DFT results

optB88-vdW//rev-vdW-DF2 run on the reaction Al(hfac)(CH3)* → Al(CH3)* + hfac* on Ru(0001), hfac: hexafluoroacetylacetonate (remark: this method puts whole depositions too far uphill) finished: reaction energy for separately adsorbed reactants and products = 1.12 eV
RPBE//rev-vdW-DF2 run on the reaction SiF2CH3* → CH3* + SiF2* on Mo(110) (remark: not checked against measurements) finished: reaction energy for separately adsorbed reactants and products = 0.05 eV